First-principles data

hexagonal KNbSe2(0001) slab in #194 by r²SCAN+rVV10 -> surface energy γ 0.65 J m⁻²
monoclinic ZnSnSb2 (zinc tin antimonide) in #10 by r²SCAN+rVV10 -> mean atomic volume 32.0 Å³/atom
hexagonal Sr2MgIn2N4 in #187 by r²SCAN -> calculated energy band gap 0.00 eV
orthorhombic CeMnFeB6 in #44, transition: Néel by r²SCAN linear response, Monte Carlo -> Néel temperature from linear-response theory 729 K